Calculated properties

compound; case; theory; remark; result
2Si+1Ga-backed N dangling-bond trap near Si3N4 on polar-face Al0.25Ga0.75N; 1.4 Å into the amorphous Si3N4 from interface 1, the metal face, (0001), of Al0.25Ga0.75N against Si3N4; TASK; "one site in one model; one charge is only metastable; the glass itself may hold the carrier; the same calculation in HSE06 missed its lab check"; 0/-1 trap level above the Al0.25Ga0.75N valence band edge 0.31 eV
a-In–Ga–Zn–O with cation ratio In:Ga:Zn = 3:1:2; "Ga atom (neighbours O at 1.80, 1.87 and 1.88 Å; H at 1.67 Å; nearest metal Zn at 3.04 Å; 1.67 Å from the defect) at an O vacancy holding one H (charge 0; as H on metal; the missing O was bonded to 3 In and 1 Ga; nearest metals In at 2.0 Å, Ga at 2.1 Å, In at 2.2 Å, In at 2.3 Å and Zn at 3.2 Å)"; LAK on r2SCAN geometries; "a learned potential made the glass; it may ionize in a larger cell; this form is never the stable one in HSE06"; "N_s↑ − N_s↓ in the atom's PAW sphere 0.011 electrons; p-electron spin moment of the atom within its PAW sphere 0.022 electrons; d-orbital spin population in the atom's PAW sphere 0.005 electrons"